{"compound": "HNMe2 adsorbed on bare TiN(100)", "system": "molecular adsorbate, areal density 0.86 nm⁻²", "method": "vdW-DF2", "length of the shortest adsorbate-to-surface N-Ti bond [Å]": 2.42}
{"compound": "NH adsorbed on Si/Ti-terminated Ti5Si3(0001)", "method": "rev-vdW-DF2", "remark": "the program warned about an electronic state", "d(N_ads–Ti_surf), shortest [Å]": 2.02, "d_N–H of the adsorbed species [Å]": 1.03}
{"compound": "N2 adsorbed on the bare (0001) facet of Ti", "system": "molecular adsorbate, areal density 0.84 nm⁻²", "method": "vdW-DF2", "length of the shortest adsorbate-to-surface N-Ti bond [Å]": 1.97}
{"compound": "N2/TiSi(210) (Si termination, lattice parameters b < c < a)", "method": "rev-vdW-DF2", "d(N_ads–Ti_surf), shortest [Å]": 2.15, "N–N bond length in the adsorbate [Å]": 1.11}
{"compound": "N(CH3)2 adsorbed on Si/Ti-terminated C54-TiSi2(131) (axes a < b < c)", "method": "rev-vdW-DF2", "d(N_ads–Ti_surf), shortest [Å]": 1.92, "longest intra-adsorbate C-H bond length [Å]": 1.11, "longest intra-adsorbate C-N bond length [Å]": 1.46}
{"compound": "trisilylamine adsorbed on hydroxylated anatase TiO2(001), with 4.7 terminal OH per nm²", "system": "molecular adsorbate, areal density 0.78 nm⁻²", "method": "r2SCAN+rVV10", "remark": "the real surface's reconstruction is left out", "length of the shortest adsorbate-to-surface N-Ti bond [Å]": 2.26, "length of the shortest adsorbate-to-surface H-Ti bond [Å]": 1.93, "length of the shortest adsorbate-to-surface Si-O bond [Å]": 1.68, "largest change in silicon-nitrogen bond length on adsorption [Å]": 0.181, "largest change in silicon-hydrogen bond length on adsorption [Å]": 0.171}
{"compound": "NH3 on the clean TiO2-terminated tetragonal SrTiO3(001) surface", "system": "molecular adsorbate, areal density 0.83 nm⁻²", "method": "r2SCAN+rVV10", "remark": "the real surface's reconstruction is left out", "length of the shortest adsorbate-to-surface N-Ti bond [Å]": 2.21, "largest change in nitrogen-hydrogen bond length on adsorption [Å]": 0.001}